compound; symmetry; case; method; remark; γ_surf [J/m2]
manganese metal; Cmcm; (001)-oriented surface, 13.1-Å-thick slab; BEEF-vdW; doubtful: it includes the strain energy of another functional's geometry; 3.05
trigonal lithium hexafluorozirconate; -; (112̄0)-oriented surface, 10.0-Å-thick slab; HSE06 hybrid DFT; -; 0.69
SrCaAuN; Cmcm; (001)-oriented surface, 9.8-Å-thick slab; r2SCAN meta-GGA; -; 0.62
BaRh₂In; R3̄m; (101̄0)-oriented surface, 8.0-Å-thick slab; HSE06 hybrid DFT; doubtful: it includes the strain energy of another functional's geometry; 1.04
Ni₂AlP; P2₁/c; (010)-oriented surface, 13.6-Å-thick slab; r2SCAN meta-GGA; -; 1.54
Cd₂ZnSeTe₂; Cmc2₁; (100)-oriented surface, 6.6-Å-thick slab; sX-LDA; doubtful: it includes the strain energy of another functional's geometry; 0.38
TaNb₄Ga₃; I4/mcm; (101)-oriented surface, 9.1-Å-thick slab; DFT (PBEsol); -; 2.34
Ba₅O₄; I4/m; (100)-oriented surface, 8.7-Å-thick slab; AM05; -; 0.59
hafnium disulphide; Fd3̄m; (001)-oriented surface, 7.7-Å-thick slab; r²SCAN+D3(BJ); -; 0.77
ZrRhAs; P6̄2m; (101̄0)-oriented surface, 11.5-Å-thick slab; r2SCAN meta-GGA; doubtful: the cell's symmetry or starting geometry may have kept it from a lower structure; 2.00
BaSrIn; F4̄3m; (110)-oriented surface, 8.6-Å-thick slab; r2SCAN meta-GGA; -; 0.45
GeSiC; I41md; (110) surface, 4.7 Å film; DFT (PBEsol); -; 1.18
AuAg₃In₈; Pm3̄m; (111)-oriented surface, 7.6-Å-thick slab; DFT (PBEsol); -; 0.62
Mg₂Pt; I4/mcm; (101)-oriented surface, 18.9-Å-thick slab; r2SCAN meta-GGA; -; 1.22
IrAl₃; Cmcm; (001)-oriented surface, 4.2-Å-thick slab; DFT (PBEsol); -; 1.96
HfPt₃Pd₄; Immm; (010)-oriented surface, 9.9-Å-thick slab; r2SCAN meta-GGA; -; 2.03
KAg2; P63/mmc; (10-10) surface, 5.0 Å film; r2SCAN meta-GGA; -; 0.33
Pd₄Ge; Cmmm; (100)-oriented surface, 6.0-Å-thick slab; rev-vdW-DF2; doubtful: it includes the strain energy of another functional's geometry; 1.50
TiSi2-type RuAl₂; -; (010)-oriented surface, 6.0-Å-thick slab; r2SCAN meta-GGA; -; 2.57
Mg2LaZn2Sn2; R-3m; (11-20) surface, 7.0 Å film; MACE-MPA-0 (machine-learned potential); -; 0.55
ordered Hf₀.₅Ti₀.₅WO₄; Imm2; (100)-oriented surface, 10.1-Å-thick slab; DFT (PBEsol); -; 0.95
ScTiPd₂; P4/mmm; (110)-oriented surface, 6.7-Å-thick slab; HSE06 hybrid DFT; doubtful: it includes the strain energy of another functional's geometry; 1.30
SnGe4S2Te3; R3m; (11-20) surface, 8.1 Å film; DFT (PBEsol); -; 0.29
U₄ReOsAl₆; P3̄m1; (101̄0)-oriented surface, 13.6-Å-thick slab; SevenNet-l3i5 (machine-learned potential); -; 1.16